First-principles data

crystal, symmetry, case, theory, remark, result
ordered Cd0.75Zn0.25S, Amm2, "neutral Cd vacancy defect (Vac_Cd) (site 1 of 2), 32 atoms/cell", AM05, -, calculated largest gap near EF 1.296 eV; calculated occupied-unoccupied gap 0.000 eV
(001)-oriented BaNiSb surface, P213, t_film = 10.2 Å, HSE, -, calculated electronic band gap 0.00 eV
In4Ga3As2Sb5, P1, "neutral In vacancy defect (Vac_In) (site 2 of 4), 28-atom host supercell, chemical potentials taken from the elemental phases", GGA-PBEsol, -, formation enthalpy 0.58 eV
Y4Al4O11, Pm, "neutral Al self-interstitial (Al_i), 38-atom host supercell, chemical potentials taken from the elemental phases", r2SCAN+D3(BJ), -, formation enthalpy 7.85 eV
wurtzite-derived ZnSiN2, -, "substitutional Sb on the Zn site (Sb_Zn), 1 in every 8 substituted", GGA-PBEsol, -, net magnetic moment of the simulation cell (spin only) 1 μ_B; largest local spin magnetic moment μ_spin 0.171 μ_B
Mo4S2TeSe5, Pm, -, DFT-LDA, -, harmonic average of the effective mass of holes over crystal directions 0.983 m_e
Sr2Y2O5, C2/m, -, GGA-PBEsol, -, ΘD (elastic) 427.4 K
(100)-oriented SrLaCo surface, Cmcm, t_film = 7.8 Å, r²SCAN, -, average nearest-neighbor distance ⟨dNN⟩ 2.872 Å; film thickness (nucleus to nucleus) 7.436 Å; shortest interatomic distance 2.251 Å
Hf2Ta2Se2TeS5, Cm, -, r2SCAN+rVV10, -, mean nearest-neighbour (NN) distance of tellurium for a coordination number of 3 2.828 Å; mean nearest-neighbour (NN) distance of sulfur for a coordination number of 3 2.504 Å
Cu4Zn2TiGeS8, Pm, -, GGA-PBEsol, doubtful, electron band mass 1.68 m_e
ordered Hf1.5Ti0.5N, Amm2, "neutral Hf vacancy defect (Vac_Hf) (site 1 of 2), 24-atom host supercell, chemical potentials taken from the elemental phases", r²SCAN, -, formation enthalpy 3.58 eV
(100)-oriented Hf2Ga2Al surface, Fdd2, t_film = 7.0 Å, BLYP, -, vacuum work function 3.43 eV
(311)-oriented L12 TiPd3 surface, -, t_film = 4.7 Å, DFT-LDA, doubtful: it includes the strain energy of another functional's geometry, surface energy 2.36 J/m2
BaCa2ZnSe4, Cmcm, "neutral Se vacancy defect (Vac_Se) (next to 4 Ca), 32 atoms/cell", r²SCAN, "doubtful: the moment doesn't fit the electron count, so bands are partly filled on this k-mesh", net magnetic moment of the simulation cell (spin only) 0.889 μ_B; largest local spin magnetic moment μ_spin 0.033 μ_B
BaLa2ZnO5, I4/mcm, "substitutional Ga on the Zn site (Ga_Zn), 1 in every 4 substituted", r²SCAN, -, lattice parameter a 6.919 Å; length of lattice vector c 11.54 Å; avg. dopant–NN distance (4 neighbors) 1.855 Å; change in cell volume per atom 0.026 %
IrPb, Cmcm, -, r2SCAN-L, doubtful: it includes the strain energy of another functional's geometry, heat of formation 0.16 eV/atom
MoSi2-type Au2Al, I4/mmm, "(101) surface, 15.6 Å film", HISS, -, vacuum work function 4.79 eV
TaIr3, R-3m, "substitutional Zr on the Ta site (Zr_Ta) (site 1 of 2), 1 in every 12 substituted", optB88-vdW, doubtful: it includes the strain energy of another functional's geometry, substitution energy E_sub -0.18 eV
(100)-oriented TlSe-type In0.5Ga0.5Se surface, -, t_film = 4.1 Å, r2SCAN+SOC, -, CBM depth below vacuum 5.31 eV
Cu5Al4, I4/mmm, "substitutional Pd on the Cu site (Pd_Cu) (next to 4 Al and 8 Cu), 1 in every 15 substituted", optB88-vdW, doubtful: it includes the strain energy of another functional's geometry, substitution energy E_sub -1.30 eV
In4P2AsSb, Pm, "neutral Sb-on-In antisite (site 7 of 8), 32-atom cell, from the pure elements", AM05, doubtful: it includes the strain energy of another functional's geometry, formation enthalpy 1.72 eV
HfZrTiS6, -, "substitutional Cl on the S site (Cl_S) (next to 2 Hf and 1 Zr) in a sheet, 5.56% Cl substitution", r2SCAN+rVV10, -, calculated largest gap near EF 1.026 eV; calculated occupied-unoccupied gap 0.000 eV
TaMoRu3Pt3, P-6m2, "Pd substituting for Pt, 1 in 9", r²SCAN, -, substitution energy E_sub 0.55 eV
Ti5NbZn6, Immm, "(001) surface, 17.8 Å film", r²SCAN, doubtful, surface energy 1.77 J/m2